SevenNet-0 (machine-learned potential) run on monoclinic MgCdW₂O₈ (space group P2, No. 3) finished: volume per atom = 12.4 Å³/atom
PET-OMat-S (machine-learned potential) run on monoclinic VTi₃Si₃Ge (space group Pm, No. 6) finished: volume per atom = 14.8 Å³/atom
PET-OMat-S (machine-learned potential) run on hexagonal WMoN₂ (space group P-6m2, No. 187) finished: volume per atom = 10.2 Å³/atom
rigid-ion Morse (force field) run on BaSrZrTiO6 (space group Pmm2), -1.6% uniaxial strain along [001] finished: volume per atom = 13.4 Å³/atom